Within r2SCAN meta-GGA, PbS4Tm2 (Pnma, #62) is found to have a specific heat at constant volume at 298 K of 0.243 J/(g K).
F6MoNaRb2 (Fm-3m, #225) was studied in r2SCAN+U, where its Rb root mean square displacement (1D RMSD) at 298 K equals 0.130 Å, its Na root mean square displacement (1D RMSD) at 298 K equals 0.101 Å, its Mo root mean square displacement (1D RMSD) at 298 K equals 0.084 Å and its F root mean square displacement (1D RMSD) at 298 K equals 0.146 Å.
LiO12P4Yb (C2/c, #15) (600 K) was studied in r2SCAN meta-GGA, where its κ_lat (a axis) equals 1.4 W/mK, its κph ∥ b equals 1.5 W/mK and its c-axis lattice thermal conductivity equals 1.2 W/mK.
Within r2SCAN meta-GGA, LiBiPd2O4 (P4/nmm) (at 300 K) is found to have an a-axis κph within one 100 nm crystallite of 8.0 W/mK, a lattice thermal conductivity κL of an individual 100 nm crystallite along the b axis of 8.0 W/mK and a lattice thermal conductivity κL of an individual 100 nm crystallite along the c axis of 3.0 W/mK.
Within r2SCAN+U, BaFeMn2O9Si2 (C2, #5) is found to have an average self-force constant of Ba of 109 N/m, an average self-force constant of Mn of 184 N/m, an average self-force constant of Fe of 305 N/m, an average self-force constant of Si of 748 N/m and an average self-force constant of O of 273 N/m.
pyrite-type MgSe2 (Pa-3, #205) (300 K) was studied in r2SCAN meta-GGA, where its median phonon mean free path for heat conduction equals 38 nm, its median group speed of heat-conducting phonon modes equals 2.0 km s⁻¹ and its κ-weighted median phonon relaxation time equals 19 ps.
CaO2 (Pna2_1, #33) (300 K) was studied in r2SCAN meta-GGA, where its a-axis κph within one 100 nm crystallite equals 6.0 W/mK, its lattice thermal conductivity κL of an individual 100 nm crystallite along the b axis equals 6.6 W/mK and its lattice thermal conductivity κL of an individual 100 nm crystallite along the c axis equals 5.3 W/mK.
Electrons in the conduction band of AsInSe3 (Cmc2_1, #36) was studied in r2SCAN+SOC (remark: The undoped crystal's own electrons and holes change the coefficient by 10 μV/K or more up to 10¹⁸ per cm³ at 900 K, and the second set's often at heavier doping and lower temperature too. Those values hang on the gap, and on giving electrons and holes the same relaxation time. r2SCAN usually makes a gap too narrow. HSE06 gives these bands a gap of 1.12 eV), where its absolute Seebeck coefficient S(T = 900 K) at doping level N = 1e+18 cm⁻³ equals -528 μV/K, its absolute Seebeck coefficient S(T = 900 K) at doping level N = 1e+19 cm⁻³ equals -426 μV/K, its absolute Seebeck coefficient S(T = 900 K) at doping level N = 1e+20 cm⁻³ equals -251 μV/K and its absolute Seebeck coefficient S(T = 900 K) at doping level N = 1e+21 cm⁻³ equals -115 μV/K.
Ca4FeO5 (C2/m) was studied in r2SCAN+U, where its square root of the a-axis mean-square displacement of O at 298 K equals 0.077 Å, its square root of the b-axis mean-square displacement of O at 298 K equals 0.085 Å and its rms thermal displacement of O atoms parallel to c at 298 K equals 0.077 Å.
Within r2SCAN+U, NiNb2O6 (P321) (at 600 K) is found to have a κ_lat (a axis) of 2.5 W/mK, a κph ∥ b of 2.5 W/mK and a c-axis lattice thermal conductivity of 2.9 W/mK.
In6O12Re (R-3, #148) (300 K) was studied in r2SCAN meta-GGA, where its 50% quantile of the κL-weighted phonon frequency distribution for a 100 nm grain size equals 63 cm^-1 and its 90% quantile of the κL-weighted phonon frequency distribution for a 100 nm grain size equals 347 cm^-1.
Within r2SCAN meta-GGA, AlCu2GaS4 (I-4, #82) (remark: signs depend on the cell's orientation) is found to have an e14 component of the piezoelectric stress tensor of 0.11 C m⁻², an e15 component of the piezoelectric stress tensor of 0.03 C m⁻², an e31 component of the piezoelectric stress tensor of 0.02 C m⁻² and an e36 component of the piezoelectric stress tensor of 0.11 C m⁻².